Q: What does PBEsol+D3(BJ) give for the (11-20) surface of Cs2HF (R-3m) (6.6 Å film)?
A: The ionization potential is 3.13 eV.

Q: What does r2SCAN meta-GGA give for the (11$\bar{2}$0) surface plane of Li$_{2}$FCl (P3m1) (10.7 Å film)?
A: The ionization potential is 7.64 eV.

Task: estimate the PW91 result for the (001) surface plane of tetragonal barium peroxide (I4/mmm) (13.8 Å film).
Answer: ionization potential 4.19 eV

Task: estimate the HSE06@PBE result for the (11$\bar{2}$0) surface plane of lithium aluminum disulfide (P3m1) (9.4 Å film).
Answer: ionization potential 6.72 eV

Q: What does revPBE give for the (11$\bar{2}$0) surface plane of PbAl$_{2}$CaSi (P3m1) (6.5 Å film)?
A: The ionization potential is 3.55 eV.

Task: estimate the GGA-PBEsol result for the (11$\bar{2}$0) surface plane of PbSiGe$_{2}$ (R3m) (4.2 Å film).
Answer: ionization potential 4.73 eV

Task: estimate the DFT-LDA result for the (11$\bar{2}$0) surface plane of ordered Ga$_{0.5}$Sc$_{0.5}$N (R3m) (5.0 Å film).
Answer: ionization potential 4.36 eV

Task: estimate the HSE06 hybrid DFT result for the (010) surface plane of marcasite iron disulfide (13.5 Å film) (remark: doubtful).
Answer: ionization potential 5.86 eV

Q: What does GGA-PBEsol give for the (11$\bar{2}$0) surface plane of Al$_{3}$NPAs (P3m1) (7.3 Å film)?
A: The ionization potential is 5.31 eV.

Task: estimate the r2SCAN meta-GGA result for the (010) surface plane of Al$_{2}$In$_{2}$N$_{3}$P (Cm) (5.3 Å film).
Answer: ionization potential 5.40 eV

Task: estimate the GGA-PBE result for a sheet of CrSiTe3 (R-3) (2 layers).
Answer: ionization potential 4.91 eV

Task: estimate the optB88-vdW result for the (010) surface plane of ordered GeS$_{0.2}$Se$_{0.4}$Te$_{0.4}$ (Cm) (8.0 Å film).
Answer: ionization potential 4.99 eV